DFT results

revTPSS predicts that Mn5Si3 in P63/mcm (-0.5% biaxial strain in the (0001) plane) (remark: doubtful: the average over energy may be far from the value at the Fermi level itself, and can even change the other way) has an electronic density of states near the Fermi level (within about 0.4 eV) of 1.057 states/eV per atom.
PBEsol predicts that Fe13Ge3 in No. 221 (+1.5% (001) biaxial strain, out-of-plane dimension fixed) has an electronic density of states near the Fermi level (within about 0.4 eV) of 0.944 states/eV per atom, a spin polarization near the Fermi level of -11.21 %, a maximum local spin moment of 2.506 μB, an energy relative to the unstrained structure of 5.877 meV per atom and an average in-plane stress (tensile positive) of 5.547 GPa.
AM05 gives NbAuGa in No. 187 (with the lattice vectors of ZrAuGa) (remark: doubtful: it relaxed to a cell whose proportions differ from the given one's by over 8%) an electronic density of states near the Fermi level (within about 0.4 eV) of 0.651 states/eV per atom.
r2SCAN+D3(BJ) gives Ba5Ga5Sn in No. 187 (+3.6% (0001) biaxial strain, out-of-plane dimension fixed) an electronic density of states near the Fermi level (within about 0.4 eV) of 0.373 states/eV per atom, an energy relative to the unstrained structure of 17.22 meV per atom and an average in-plane stress (tensile positive) of 1.873 GPa.
HSE06 gives La2NiSn in No. 62 an electronic density of states near the Fermi level (within about 0.4 eV) of 0.517 states/eV per atom.
TASK gives ZrTaGaC in No. 164 (ordered P-3m1 structure with 17% unlike-atom pairs) an electronic density of states near the Fermi level (within about 0.4 eV) of 0.302 states/eV per atom.
v2-sregTM predicts that NbWS2Se2 in No. 6 ((001) biaxial strain, ε = -0.8%) has an electronic density of states near the Fermi level (within about 0.4 eV) of 0.376 states/eV per atom.
WC gives Ta2WFe in No. 123 (FM state) (remark: doubtful: the run may have ended in a false, metastable or unconverged electronic or spin state) an electronic density of states near the Fermi level (within about 0.4 eV) of 0.815 states/eV per atom and a maximum local spin moment of 0.000 μB.
r2SCAN predicts that NbMoSe4 in No. 38 has an electronic density of states near the Fermi level (within about 0.4 eV) of 0.394 states/eV per atom.
WC predicts that WCr2PtN in No. 123 has an electronic density of states near the Fermi level (within about 0.4 eV) of 0.880 states/eV per atom and a maximum local spin moment of 1.787 μB.
r2SCAN+SOC predicts that La4Bi3Te in No. 47 has an electronic density of states near the Fermi level (within about 0.4 eV) of 0.366 states/eV per atom.
r2SCAN+rVV10 predicts that ordered TiSe1.5Te0.5 in No. 187 has an electronic density of states near the Fermi level (within about 0.4 eV) of 0.548 states/eV per atom.
PBEsol predicts that Pd3Ge in Pmmn has an electronic density of states near the Fermi level (within about 0.4 eV) of 0.469 states/eV per atom.
rev-vdW-DF2 gives Mo2WPt6Cu3 in No. 65 an electronic density of states near the Fermi level (within about 0.4 eV) of 0.563 states/eV per atom.
PBEsol predicts that La2SbS in No. 74 (with the lattice vectors of La2SbSe) has an electronic density of states near the Fermi level (within about 0.4 eV) of 0.448 states/eV per atom.
MN15-L predicts that Mo2InGaO8 in No. 44 (external pressure of 7.5 GPa) has an electronic density of states near the Fermi level (within about 0.4 eV) of 0.191 states/eV per atom, a spin polarization near the Fermi level of 99.27 % and a maximum local spin moment of 1.412 μB.